DFT results

With HSE06//r2SCAN+rVV10, we obtain for the removal of one surface atom as SrF2(g) on TiO₂-terminated tetragonal SrTiO₃(001), initially clean, with 7.4 HF nm⁻² adsorbed (1.21 nm² cell) (remark: not checked against measurements; a rebuilt layer, which a real surface needn't reach; an upper bound) a minimum removal energy over the sites sampled, any ligands coming from the surface of 4.50 eV.
Calculations on the removal of one surface atom as H2O(g) on hydroxylated α-Al2O3(1-102), with 4.1 terminal OH and 4.1 bridging OH per nm², after adsorbing 1.6 HCl per nm² (1.22 nm² cell) with rev-vdW-DF2//r2SCAN+rVV10 (remark: not checked against measurements; an upper bound; the starting surface has a lower form) yield a minimum removal energy over the sites sampled, any ligands coming from the surface of 1.73 eV.
With r2SCAN+rVV10, we obtain for the removal of one surface atom as Nb(g) on clean Nb(110) surface after uptake of 9.8 Br atoms/nm² (0.92 nm² cell) (remark: not checked against measurements; an upper bound) a minimum removal energy over the sites sampled, any ligands coming from the surface of 6.45 eV.
With HSE06//r2SCAN+rVV10, we obtain for the removal of one surface atom as GeI4(g) on germanium (100) surface, initially bare with p(2×2) buckled dimers, with 6.3 × 10¹⁴ I atoms/cm² adsorbed (1.28 nm² cell) (remark: not checked against measurements; an upper bound) a minimum removal energy over the sites sampled, any ligands coming from the surface of 3.66 eV.
Calculations on the removal of one surface atom as SnBr4(g) on pristine rutile SnO₂(110) after substitution of 2 Br for each of 7.0 O/nm² (1.29 nm² cell) with r2SCAN+rVV10 (remark: not checked against measurements; a rebuilt layer, which a real surface needn't reach; an upper bound; sensitive to the slab's thickness) yield a minimum removal energy over the sites sampled, any ligands coming from the surface of 1.35 eV.
Calculations on the removal of one surface atom as GeF4(g) on fluorinated rutile GeO2(110), with 5.6 terminal F and 5.6 bridging F per nm², after adsorbing 0.9 HF per nm² (1.07 nm² cell) with RPBE//r2SCAN+rVV10 (remark: not checked against measurements; an upper bound; sensitive to the slab's thickness) yield a minimum removal energy over the sites sampled, any ligands coming from the surface of 0.30 eV.
Calculations on the removal of one surface atom as SiBr4(g) on initially clean Si(111)-(2×2) adatom–rest-atom surface after adsorption of 5.2 Br atoms per nm² (1.53 nm² cell) with rev-vdW-DF2//r2SCAN+rVV10 (remark: not checked against measurements; a rebuilt layer, which a real surface needn't reach; an upper bound) yield a minimum removal energy over the sites sampled, any ligands coming from the surface of 5.42 eV.
With HSE06//r2SCAN+rVV10, we obtain for the removal of one surface atom as H2O(g) on initially bare anatase TiO2(001), after adsorbing 10.9 HF per nm² (1.28 nm² cell) (remark: not checked against measurements; a rebuilt layer, which a real surface needn't reach; an upper bound; the starting surface has a lower form) a minimum removal energy over the sites sampled, any ligands coming from the surface of 0.50 eV.
With r2SCAN+rVV10, we obtain for the removal of one surface atom as IrCl3(g) on clean Ir(100) surface after uptake of 13.6 Cl atoms/nm² (1.18 nm² cell) (remark: not checked against measurements; a rebuilt layer, which a real surface needn't reach; an upper bound) a minimum removal energy over the sites sampled, any ligands coming from the surface of 4.54 eV.
Calculations on the removal of one surface atom as H2O(g) on HF-modified β-Ga₂O₃(010) (5.8 HF nm⁻² adsorbed, hydroxylated starting surface with terminal/bridging OH = 5.8/5.8 nm⁻²) (1.37 nm² cell) with HSE06//r2SCAN+rVV10 (remark: not checked against measurements; an upper bound; the starting surface has a lower form) yield a minimum removal energy over the sites sampled, any ligands coming from the surface of 0.76 eV.
Calculations on the removal of one surface atom as NbO(g) on O-substituted NbN(100) (5.2 N per nm² replaced, starting from the bare surface) (0.78 nm² cell) with rev-vdW-DF2//r2SCAN+rVV10 (remark: not checked against measurements; an upper bound; the slab may be too thin) yield a minimum removal energy over the sites sampled, any ligands coming from the surface of 7.39 eV.
With rev-vdW-DF2//r2SCAN+rVV10, we obtain for the removal of one surface atom as SiF4(g) on amorphous Si₂N₂O functionalized with 1.7 NH₂, 3.4 OH and 3.4 NH nm⁻², plus 6.8 adsorbed HF nm⁻² (1.18 nm² cell) (remark: not checked against measurements; a rebuilt layer, which a real surface needn't reach; an upper bound; one patch of a glass that a learned potential made; the starting surface has a lower form) a minimum removal energy over the sites sampled, any ligands coming from the surface of 1.92 eV.
Calculations on the removal of one surface atom as Ga(g) on initially bare GaAs(110), after adsorbing 26.6 O per nm² (1.35 nm² cell) with rev-vdW-DF2//r2SCAN+rVV10 (remark: not checked against measurements; a rebuilt layer, which a real surface needn't reach; an upper bound) yield a minimum removal energy over the sites sampled, any ligands coming from the surface of 6.67 eV.
Calculations on the removal of one surface atom as SiCl4(g) on rearranged form of bare β-Si3N4(0001), after adsorbing 9.3 Cl per nm² (1.50 nm² cell) with RPBE//r2SCAN+rVV10 (remark: not checked against measurements; a rebuilt layer, which a real surface needn't reach; an upper bound) yield a minimum removal energy over the sites sampled, any ligands coming from the surface of -0.74 eV.
Calculations on the removal of one surface atom as ZrCl4(g) on clean ZrN(100) surface after uptake of 9.5 Cl atoms/nm² (0.84 nm² cell) with r2SCAN+rVV10 (remark: not checked against measurements; an upper bound) yield a minimum removal energy over the sites sampled, any ligands coming from the surface of 4.00 eV.
With HSE06//r2SCAN+rVV10, we obtain for the removal of one surface atom as AlBr3(g) on AlN(0001) surface with 3/4 ML OH and 1/4 ML H₂O atop Al, after substitution of Br for 9.0 OH per nm² (1.00 nm² cell) (remark: not checked against measurements; a rebuilt layer, which a real surface needn't reach; an upper bound; the polar slab has an unscreened field; the starting surface has a lower form) a minimum removal energy over the sites sampled, any ligands coming from the surface of 2.08 eV.
Calculations on the removal of one surface atom as SiCl4(g) on initially bare 4H-SiC(11-20) after adsorption of 7.5 Cl per nm² (1.07 nm² cell) with rev-vdW-DF2//r2SCAN+rVV10 (remark: not checked against measurements; an upper bound) yield a minimum removal energy over the sites sampled, any ligands coming from the surface of 2.86 eV.
With rev-vdW-DF2//r2SCAN+rVV10, we obtain for the removal of one surface atom as Rh(g) on clean Rh(111) surface after uptake of 16.1 S atoms/nm² (0.75 nm² cell) (remark: not checked against measurements; a rebuilt layer, which a real surface needn't reach; an upper bound; r2SCAN+rVV10's magnetism here may be an artefact) a minimum removal energy over the sites sampled, any ligands coming from the surface of 6.59 eV.
With RPBE//r2SCAN+rVV10, we obtain for the removal of one surface atom as WF5(g) on tungsten (110) surface with a half-monolayer (2×1) oxygen overlayer in threefold hollow sites, after adsorption of 14.2 fluorine atoms per square nanometer (1.13 nm² cell) (remark: not checked against measurements; a rebuilt layer, which a real surface needn't reach; an upper bound) a minimum removal energy over the sites sampled, any ligands coming from the surface of 1.32 eV.
With r2SCAN+rVV10, we obtain for the removal of one surface atom as Ag(g) on clean Ag(100) surface after uptake of 6.0 O atoms/nm² (1.33 nm² cell) (remark: not checked against measurements; an upper bound) a minimum removal energy over the sites sampled, any ligands coming from the surface of 3.42 eV.
With RPBE//r2SCAN+rVV10, we obtain for the removal of one surface atom as LaF3(g) on restructured fluorinated hexagonal La₂O₃(0001) bearing F, with 5.0 HF nm⁻² adsorbed (1.20 nm² cell) (remark: not checked against measurements; a rebuilt layer, which a real surface needn't reach; an upper bound) a minimum removal energy over the sites sampled, any ligands coming from the surface of 2.38 eV.
With RPBE//r2SCAN+rVV10, we obtain for the removal of one surface atom as H2O(g) on OH-terminated amorphous SiO₂ (restructured, HCl uptake of 0.7 molecules nm⁻²) (1.45 nm² cell) (remark: not checked against measurements; a rebuilt layer, which a real surface needn't reach; an upper bound; one patch of a glass that a learned potential made) a minimum removal energy over the sites sampled, any ligands coming from the surface of 0.79 eV.
With RPBE//r2SCAN+rVV10, we obtain for the removal of one surface atom as RuI3(g) on clean Ru(0001) surface after uptake of 7.9 I atoms/nm² (0.76 nm² cell) (remark: not checked against measurements; an upper bound) a minimum removal energy over the sites sampled, any ligands coming from the surface of 2.45 eV.
Calculations on the removal of one surface atom as InCl3(g) on rearranged form of amorphous InGaZnO4 with OH, after adsorbing 6.9 HCl per nm² (1.16 nm² cell) with rev-vdW-DF2//r2SCAN+rVV10 (remark: not checked against measurements; a rebuilt layer, which a real surface needn't reach; an upper bound; one patch of a glass that a learned potential made) yield a minimum removal energy over the sites sampled, any ligands coming from the surface of 3.13 eV.
With rev-vdW-DF2//r2SCAN+rVV10, we obtain for the removal of one surface atom as GaCl3(g) on clean In₀.₅Ga₀.₅As(110) surface after uptake of 12.3 Cl atoms/nm² (1.46 nm² cell) (remark: not checked against measurements; a rebuilt layer, which a real surface needn't reach; an upper bound; the alloy is an ordered stand-in) a minimum removal energy over the sites sampled, any ligands coming from the surface of 1.00 eV.
With RPBE//r2SCAN+rVV10, we obtain for the removal of one surface atom as H2O(g) on fluorinated monoclinic HfO₂(001), with 7.6 bridging F per nm², after adsorbing 3.8 HF per nm² (1.05 nm² cell) (remark: not checked against measurements; an upper bound; the starting surface has a lower form) a minimum removal energy over the sites sampled, any ligands coming from the surface of 1.06 eV.
With rev-vdW-DF2//r2SCAN+rVV10, we obtain for the removal of one surface atom as GeH4(g) on pristine p(2×2)-reconstructed Si₀.₅Ge₀.₅(100) slab with tilted dimers after H adsorption at 4.9 per nm² (1.23 nm² cell) (remark: not checked against measurements; an upper bound; one random arrangement of the alloy) a minimum removal energy over the sites sampled, any ligands coming from the surface of 4.35 eV.
With RPBE//r2SCAN+rVV10, we obtain for the removal of one surface atom as Mo(g) on clean Mo(211) surface after uptake of 2.1 Br atoms/nm² (0.97 nm² cell) (remark: not checked against measurements; an upper bound; its electronic state is in doubt; r2SCAN+rVV10's magnetism here may be an artefact) a minimum removal energy over the sites sampled, any ligands coming from the surface of 6.73 eV.
Calculations on the removal of one surface atom as Ni(g) on NiSi(010) (Pnma, b < a and b < c) with 0.9 S atoms per nm² adsorbed on the clean surface (1.13 nm² cell) with r2SCAN+rVV10 (remark: not checked against measurements; a rebuilt layer, which a real surface needn't reach; an upper bound; the starting surface has a lower form) yield a minimum removal energy over the sites sampled, any ligands coming from the surface of 6.12 eV.
With r2SCAN+rVV10, we obtain for the removal of one surface atom as Al(g) on clean Al(100) surface after uptake of 9.4 S atoms/nm² (1.27 nm² cell) (remark: not checked against measurements; a rebuilt layer, which a real surface needn't reach; an upper bound) a minimum removal energy over the sites sampled, any ligands coming from the surface of 3.68 eV.
Calculations on the removal of one surface atom as H2O(g) on initially bare C-type (bixbyite) Y₂O₃(111) after HBr adsorption to a surface coverage of 4.6 per square nanometer (1.94 nm² cell) with RPBE//r2SCAN+rVV10 (remark: not checked against measurements; a rebuilt layer, which a real surface needn't reach; an upper bound) yield a minimum removal energy over the sites sampled, any ligands coming from the surface of 0.93 eV.
Calculations on the removal of one surface atom as NH3(g) on GaN(0001), with three F for every four top Ga atoms, after adsorbing 3.8 HF per nm² (1.05 nm² cell) with RPBE//r2SCAN+rVV10 (remark: not checked against measurements; a rebuilt layer, which a real surface needn't reach; an upper bound; the polar slab has an unscreened field) yield a minimum removal energy over the sites sampled, any ligands coming from the surface of 1.31 eV.